- Ag4In5, thin film exposing the (100) face, ≈10 Å thick, In → Au substitution at the outermost In sites: HSE06 (remark: doubtful: the cells may differ in a second way, such as a distortion that only some of them made, so their differences needn't come from the stated change) average DOS within approximately ±0.2 eV of the Fermi level 0.354 states/eV per atom